DFT results

- Si3 W5 [I4/mcm], W5Si3 structure, under uniaxial tensile stress along [100]: r2SCAN transverse strain (along [010], at 15% tensile strain) -4.4 %, transverse strain (along [010], at 17.5% tensile strain) -5.1 %, transverse strain (along [010], at 20% tensile strain) -5.7 %, transverse strain (along [010], at 22.5% tensile strain) -6.4 %, transverse strain (along [010], at 25% tensile strain) -7.0 %
- Ru [P63/mmc], ordered alloy with Be on 1 of 16 Ru sites, neutral Ru15Be cell of symmetry P-6m2, in tension along [0001], other stresses relaxed: r2SCAN (remark: run without spin, though a magnetic state lies lower at the highest stress) transverse strain (perpendicular to the load and to [2-1-10], at 1% tensile strain) -0.3 %, transverse strain (perpendicular to the load and to [2-1-10], at 2.5% tensile strain) -0.6 %, transverse strain (perpendicular to the load and to [2-1-10], at 5% tensile strain) -1.1 %, transverse strain (perpendicular to the load and to [2-1-10], at 7.5% tensile strain) -1.5 %, transverse strain (perpendicular to the load and to [2-1-10], at 10% tensile strain) -2.0 %, transverse strain (perpendicular to the load and to [2-1-10], at 12.5% tensile strain) -2.5 %
- Si2 Ti1 [P6222], C40-type, [2-1-10] tensile loading, transverse and shear stresses relaxed: r2SCAN transverse strain (along [0001], at 1% tensile strain) -0.1 %, transverse strain (along [0001], at 2.5% tensile strain) -0.2 %, transverse strain (along [0001], at 5% tensile strain) -0.5 %, transverse strain (along [0001], at 7.5% tensile strain) -0.7 %, transverse strain (along [0001], at 10% tensile strain) -1.0 %, transverse strain (along [0001], at 12.5% tensile strain) -1.3 %
- SnO2 [P42/mnm], rutile-type structure, in tension along [001], other stresses relaxed: r2SCAN transverse strain (perpendicular to the load and to [100], at 1% tensile strain) -0.3 %, transverse strain (perpendicular to the load and to [100], at 2.5% tensile strain) -0.9 %, transverse strain (perpendicular to the load and to [100], at 5% tensile strain) -1.7 %, transverse strain (perpendicular to the load and to [100], at 7.5% tensile strain) -2.5 %, transverse strain (perpendicular to the load and to [100], at 10% tensile strain) -3.2 %, transverse strain (perpendicular to the load and to [100], at 12.5% tensile strain) -4.0 %
- BP [F-43m], in tension along [110], other stresses relaxed: r2SCAN transverse strain (perpendicular to the load and to [001], at 1% tensile strain) 0.0 %, transverse strain (perpendicular to the load and to [001], at 2.5% tensile strain) 0.0 %, transverse strain (perpendicular to the load and to [001], at 5% tensile strain) 0.0 %, transverse strain (perpendicular to the load and to [001], at 7.5% tensile strain) -0.1 %, transverse strain (perpendicular to the load and to [001], at 10% tensile strain) -0.1 %, transverse strain (perpendicular to the load and to [001], at 12.5% tensile strain) -0.1 %
- RuSi [Pm-3m], in compression along [110], other stresses relaxed: r2SCAN (remark: run without spin, though a magnetic state lies lower at the highest stress) transverse strain (along [001], at 0.8% compressive strain) 0.1 %, transverse strain (along [001], at 2% compressive strain) 0.3 %, transverse strain (along [001], at 4% compressive strain) 0.7 %, transverse strain (along [001], at 6% compressive strain) 1.3 %, transverse strain (along [001], at 8% compressive strain) 2.0 %
- Al1 P1 [F-43m], stretched along [110], otherwise unconstrained: r2SCAN transverse strain (along [001], at 15% tensile strain) -8.4 %, transverse strain (along [001], at 17.5% tensile strain) -10.0 %, transverse strain (along [001], at 20% tensile strain) -11.7 %, transverse strain (along [001], at 22.5% tensile strain) -13.4 %, transverse strain (along [001], at 25% tensile strain) -15.3 %, transverse strain (along [001], at 27.5% tensile strain) -17.7 %
- Rh [Fm-3m], compressed along the [110] axis, cell otherwise free to relax: r2SCAN (remark: past the first instability in r2SCAN) transverse strain (along [001], at 19% compressive strain) 20.9 %, transverse strain (along [001], at 20% compressive strain) 22.8 %, transverse strain (along [001], at 22% compressive strain) 26.0 %
- Cr1 Si2 [P6222], C40-type, [2-1-10] tensile loading, transverse and shear stresses relaxed: r2SCAN transverse strain (perpendicular to the load and to [0001], at 15% tensile strain) -0.2 %, transverse strain (perpendicular to the load and to [0001], at 17.5% tensile strain) -0.1 %, transverse strain (perpendicular to the load and to [0001], at 20% tensile strain) 0.1 %, transverse strain (perpendicular to the load and to [0001], at 22.5% tensile strain) 0.5 %
- As1 In1 [F-43m], uniaxial tension along [100] superimposed on a constant hydrostatic pressure of 4 GPa, other stress components relaxed, stress and strain relative to the hydrostatic state: r2SCAN (remark: past the first instability in r2SCAN) transverse strain (along [010], at 22.5% tensile strain) -6.7 %, transverse strain (along [010], at 25% tensile strain) -7.3 %, transverse strain (along [010], at 27.5% tensile strain) -8.0 %, transverse strain (along [010], at 30% tensile strain) -8.9 %, transverse strain (along [010], at 32.5% tensile strain) -9.8 %, transverse strain (along [010], at 35% tensile strain) -11.2 %
- N1 Zr1 [Fm-3m], uniaxial tension along [100] superimposed on a constant hydrostatic pressure of 4 GPa, other stress components relaxed, stress and strain relative to the hydrostatic state: r2SCAN transverse strain (along [010], at 1% tensile strain) -0.2 %, transverse strain (along [010], at 2.5% tensile strain) -0.4 %, transverse strain (along [010], at 5% tensile strain) -0.8 %, transverse strain (along [010], at 7.5% tensile strain) -1.1 %